When orthorhombic TiGe in Cmmm (at the lattice parameters of TiSi) is calculated with r²SCAN, the ⟨dNN⟩ is 2.638 angstrom and the mean bond length between the Ge site and its 12 nearest neighbours is 2.735 angstrom.
We ran r2SCAN+D3(BJ) on YCuP2Te6 in P-31c (on the lattice of YCuP2Se6) and found that its ⟨dNN⟩ is 2.469 angstrom and its Te-site bond distance averaged over the first neighbor shell is 2.415 angstrom.
We ran HSE on monoclinic dibismuth tetroxide in C2/c (ε_biax = +3% in the (100) plane, all other strains zero) and found that its ⟨dNN⟩ is 2.111 angstrom, its minimum first-shell distance around Bi is 2.094 angstrom and its maximum first-shell Bi–neighbour separation r_max is 2.360 angstrom.
We ran r²SCAN on rhombohedral Rh3Ti2Y2 in R-3m (at the lattice parameters of Y2Hf2Rh3) and found that its ⟨dNN⟩ is 2.652 angstrom and its mean bond length between the Ti site and its 7 nearest neighbours is 2.711 angstrom.
We ran HSE06+D3 on rhombohedral La2GeBr2 in R-3m (at the lattice parameters of La2SnBr2) and found that its ⟨dNN⟩ is 3.115 angstrom and its mean bond length between the Ge site and its 6 nearest neighbours is 3.108 angstrom.
When orthorhombic molybdenum hemicarbide in Pnma (at the lattice parameters of Nb2C) is calculated with r²SCAN, the ⟨dNN⟩ is 2.150 angstrom and the mean bond length between the Mo site and its 3 nearest neighbours is 2.176 angstrom.
When trigonal NiBaO2 in P3_121 (120° spin structure) is calculated with GGA-PBEsol, the ⟨dNN⟩ is 2.064 angstrom.
We ran r²SCAN on scheelite strontium tungsten oxide (shear strain of +4.5% between the [001] and [100] directions) and found that its ⟨dNN⟩ is 1.918 angstrom, its minimum first-shell distance around Sr is 2.533 angstrom and its maximum first-shell Sr–neighbour separation r_max is 2.661 angstrom.
We ran HSE on Ga6PAs5 in C2 (+3% uniaxial strain along [100], other dimensions held) and found that its ⟨dNN⟩ is 2.443 angstrom, its minimum first-shell distance around As is 2.463 angstrom and its maximum first-shell As–neighbour separation r_max is 2.497 angstrom.
We ran r2SCAN+D3(BJ) on TiPt2S5Se in P3m1 (+2% biaxial strain in the (0001) plane, other dimensions held) and found that its ⟨dNN⟩ is 2.429 angstrom, its minimum first-shell distance around Ti is 2.440 angstrom and its maximum first-shell Ti–neighbour separation r_max is 2.588 angstrom.
We ran r²SCAN on Pt2RuAl4 in R3m (on the lattice of Ni2RuAl4) and found that its ⟨dNN⟩ is 2.507 angstrom and its mean bond length between the Pt site and its 12 nearest neighbours is 2.671 angstrom.
When tetragonal Fe4PdCo2 in I4mm (ε_biax = +1.6% in the (110) plane, all other strains zero) is calculated with r²SCAN, the ⟨dNN⟩ is 2.480 angstrom, the minimum first-shell distance around Fe is 2.425 angstrom and the maximum first-shell Fe–neighbour separation r_max is 2.969 angstrom.
We ran HSE on monoclinic CrLi2Br4 in C2/m (ε_biax = +1.6% in the (010) plane, all other strains zero) and found that its ⟨dNN⟩ is 2.597 angstrom, its minimum first-shell distance around Li is 2.689 angstrom and its maximum first-shell Li–neighbour separation r_max is 2.945 angstrom.
We ran r²SCAN on orthorhombic V2ZrC in Cmcm (at the lattice parameters of TaV2C) and found that its ⟨dNN⟩ is 2.230 angstrom and its mean bond length between the Zr site and its 15 nearest neighbours is 2.777 angstrom.
When B2 PdAl in Pm-3m (+1% uniaxial strain along [111], other dimensions held) is calculated with r²SCAN, the ⟨dNN⟩ is 2.646 angstrom, the minimum first-shell distance around Al is 2.646 angstrom and the maximum first-shell Al–neighbour separation r_max is 2.669 angstrom.
We ran r²SCAN on orthorhombic Bi3SnGaZn in Imm2 (shear strain of +4.5% between the [001] and [100] directions) and found that its ⟨dNN⟩ is 2.760 angstrom, its minimum first-shell distance around Zn is 2.699 angstrom and its maximum first-shell Zn–neighbour separation r_max is 2.741 angstrom.
We ran r²SCAN on NaLiAuF6 in P-31c (on the lattice of NaLiCuF6) and found that its ⟨dNN⟩ is 1.970 angstrom and its mean bond length between the Au site and its 6 nearest neighbours is 2.002 angstrom.
When monoclinic V3Pb2O8 in C2/m (at the lattice parameters of Pb2Ti3O8) is calculated with r²SCAN, the ⟨dNN⟩ is 1.959 angstrom and the mean bond length between the V site and its 6 nearest neighbours is 1.959 angstrom.
When hexagonal Zr5BSn3 in P6_3/mcm (ε = +1% along [1-100], all other strain components zero) is calculated with r²SCAN, the ⟨dNN⟩ is 2.725 angstrom, the minimum first-shell distance around Sn is 2.973 angstrom and the maximum first-shell Sn–neighbour separation r_max is 3.731 angstrom.
When CoPd5 in Cmmm (spins 120° spiral) is calculated with GGA-PBEsol, the ⟨dNN⟩ is 2.668 angstrom.
When monoclinic Al5NiWTi in P2 (ε = +3% along [010], all other strain components zero) is calculated with r²SCAN, the ⟨dNN⟩ is 2.640 angstrom, the minimum first-shell distance around Ni is 2.639 angstrom and the maximum first-shell Ni–neighbour separation r_max is 2.907 angstrom.
When rhombohedral perovskite lanthanum gallium oxide (shear strain of +1.8% between the [0001] and [1-100] directions) is calculated with HSE, the ⟨dNN⟩ is 2.059 angstrom, the minimum first-shell distance around O is 1.968 angstrom and the maximum first-shell O–neighbour separation r_max is 1.988 angstrom.
When orthorhombic ordered Hf1.5Zr1.5TaN in Fmmm (at the lattice parameters of Zr3Ti3Ta2N2) is calculated with r²SCAN, the ⟨dNN⟩ is 2.308 angstrom and the mean bond length between the Hf site and its 2 nearest neighbours is 2.084 angstrom.
When orthorhombic CuV2Si in Ama2 (at the lattice parameters of V2CuGa) is calculated with r²SCAN, the ⟨dNN⟩ is 2.399 angstrom and the mean bond length between the Si site and its 12 nearest neighbours is 2.651 angstrom.
We ran r²SCAN on rhombohedral VB3 in R-3m (ε = +1.6% along [1-100], all other strain components zero) and found that its ⟨dNN⟩ is 1.824 angstrom, its minimum first-shell distance around B is 1.704 angstrom and its maximum first-shell B–neighbour separation r_max is 2.144 angstrom.
When orthorhombic AlMn3Ta2 in Cmmm (at the lattice parameters of V2Mn3Al) is calculated with r²SCAN, the ⟨dNN⟩ is 2.588 angstrom and the mean bond length between the Ta site and its 8 nearest neighbours is 2.611 angstrom.
We ran HSE06+D3 on rhombohedral CBrN in R3m (at the lattice parameters of CIN) and found that its ⟨dNN⟩ is 1.365 angstrom and its Br-site bond distance averaged over the first neighbor shell is 1.780 angstrom.
When monoclinic C2H6Cd in P2_1/c (at the lattice parameters of C2H6Zn) is calculated with r2SCAN+D3(BJ), the ⟨dNN⟩ is 1.205 angstrom and the mean bond length between the Cd site and its 2 nearest neighbours is 2.124 angstrom.
We ran r²SCAN on tetragonal Pt5Y2P2 in P4/mmm (at the lattice parameters of Y2Rh5P2) and found that its ⟨dNN⟩ is 2.509 angstrom and its Pt-site bond distance averaged over the first neighbor shell is 2.734 angstrom.
We ran rev-vdW-DF2 on monoclinic SnTe3 in P2_1/m (at the lattice parameters of FeTe3) and found that its ⟨dNN⟩ is 2.923 angstrom and its mean bond length between the Sn site and its 7 nearest neighbours is 3.046 angstrom.
We ran HSE on rhombohedral SrGeF in R-3m (shear strain of +4.5% between the [1-100] and [11-20] directions) and found that its ⟨dNN⟩ is 2.508 angstrom, its minimum first-shell distance around Sr is 2.497 angstrom and its maximum first-shell Sr–neighbour separation r_max is 2.548 angstrom.
When trigonal BiIn5Ag2Ni2 in P3m1 (ε_biax = +3% in the (0001) plane, all other strains zero) is calculated with r²SCAN, the ⟨dNN⟩ is 2.771 angstrom, the minimum first-shell distance around In is 2.604 angstrom and the maximum first-shell In–neighbour separation r_max is 3.532 angstrom.